Simulation summary

Hg2Cd3Se5 (space group P3m1) by r2SCAN+rVV10 → heat of formation -0.53 eV atom⁻¹
Bi2IrVTe6 (space group Pc, no. 7) by r2SCAN+rVV10 → heat of formation -0.29 eV atom⁻¹
YAu3O6 (space group P2/m) by r2SCAN meta-GGA → heat of formation -1.06 eV atom⁻¹
ZrCu5 (space group F-43m, no. 216) by r2SCAN meta-GGA → heat of formation -0.14 eV atom⁻¹
Cs2CuInCl6 (space group I4/mmm) by HSEsol → heat of formation -1.54 eV atom⁻¹
(BF3)(PF3) (space group Pna21) by r2SCAN+rVV10 → heat of formation -2.76 eV atom⁻¹
Ca3CTe (space group P-1, no. 2) by r2SCAN meta-GGA → heat of formation -0.80 eV atom⁻¹
NaCuMnGeO4 (space group P2/c, no. 13) by r2SCAN+U → heat of formation -1.72 eV atom⁻¹